compound  system  method  remark  result
α-cristobalite SiO2(101) with a single-silanol density of 4.9 nm⁻²  reaction O-Sn(NMe2)3* + H2 → O-SnH(NMe2)2* + HNMe2 (co-reactant's ligand exchange; following O-H* + Sn(NMe2)4 → O-Sn(NMe2)3* + HNMe2; the grafted Sn is bonded to one O of the surface), simulation cell of area 1.63 nm²  transition-state theory on HSE06-D3(BJ)//r²SCAN+rVV10  r2SCAN+rVV10 missed its lab check on barriers  log10 of the number of barrier crossings per second per free site from the gas at 1 Torr and 100 °C -6.4; log10 of the number of barrier crossings per second per free site from the gas at 1 Torr and 200 °C -4.2; log10 of the number of barrier crossings per second per free site from the gas at 1 Torr and 300 °C -2.8; log10 of the number of barrier crossings per second per free site from the gas at 1 Torr and 400 °C -1.9
(110) surface of silicon with every outermost atom terminated by a single hydrogen atom  etch step (*Si)(*SiH)2Si• + CHF3(g) → (*Si)(*SiH)2SiF + CHF2(g) (the dangling bond taking F from CHF3), in-plane cell area of 1.25 nm²  transition-state theory on rev-vdW-DF2//r²SCAN+rVV10  r2SCAN+rVV10 missed its lab check on barriers; semilocal DFT tends to lower or remove radicals' barriers  decadic logarithm of the barrier-crossing frequency per vacant site in s⁻¹ from the gas at 1 Torr and 25 °C -10.4; decadic logarithm of the barrier-crossing frequency per vacant site in s⁻¹ from the gas at 1 Torr and 250 °C -4.6; decadic logarithm of the barrier-crossing frequency per vacant site in s⁻¹ from the gas at 1 Torr and 600 °C -1.2; log₁₀ of the surface reaction rate constant k (s⁻¹) from the adsorbed state at 25 °C -2.5; log₁₀ of the surface reaction rate constant k (s⁻¹) from the adsorbed state at 250 °C 4.2